[ωB97M-V//ωB97X-D3(BJ)] gaseous Co(CO)2(NO)(NCMe), name: (acetonitrile)dicarbonyl(nitrosyl)cobalt (remark: spin-contaminated): Co 3d share of the extra electron's orbital in the fragmented anion = 85 %, Co 4s share of the extra electron's orbital in the fragmented anion = 10 %, root-mean-square radius of the extra electron's orbital in the fragmented anion = 1.0 Å